W vacancy on the Si/W-terminated (110) surface of C11b WSi₂, bulk-terminated surface; r2SCAN (remark: not checked against measurements; this ideal face wouldn't be stable in equilibrium; may not be converged with the cell's size); effective formation energy (against the bulk, stoichiometric crystal at 300 °C) -0.27 eV
the Si adatom on Si-terminated C49 TiSi2(110), top atoms shifted to the lowest form found in the cut's own cell; RPBE (remark: not checked against measurements; its lowest form is Si vacancy plus 2 × Si adatom; may depend on the cell's size; uses lower magnetic states in which it wasn't relaxed; this form of the face wouldn't be stable in equilibrium); effective formation energy (against the bulk, stoichiometric crystal at 300 °C) -0.03 eV
the Mo vacancy on Mo/Si-terminated C11b MoSi2(103), ideal cut; r2SCAN (remark: not checked against measurements; may include the magnetism of the slab's underside; uses lower magnetic states in which it wasn't relaxed; this ideal face wouldn't be stable in equilibrium; may not be converged with the cell's size); effective formation energy (against the bulk, stoichiometric crystal at 300 °C) -0.33 eV